DFT results

Formula, Space group, Case, Theory, Result
Al2 In3 P3 Sb2, No. 160, shear strain of +0.75% between the [112̄0] and [0001] directions, PBEsol, lowest optical phonon at the zone centre (negative if imaginary) 28.22 cm⁻¹
Hf1 Ni1 Pt1 Zn1, No. 216, -, SOGGA, density of states within about 0.2 eV of the Fermi level 0.559 states/eV per atom; mean Fermi velocity 5.249 10⁵ m/s
Al2 Ga1 P3, No. 119, uniaxial strain ∥ [001]: +2.4%, SOGGA, volume 20.4 Å³/atom
Cd1 S7 Zn6, No. 160, -, HISS+SOC, calculated smallest direct gap 3.316 eV